DFT results

Within r2SCAN+rVV10, trigonal ordered PtS0.5Te0.5Se [P3m1] (remark: doubtful: it includes the strain energy of another functional's geometry) is found to have an energy of mixing from Pt2SSe3 and Pt2STe3 in the P3m1 structure of 25.53 meV/atom.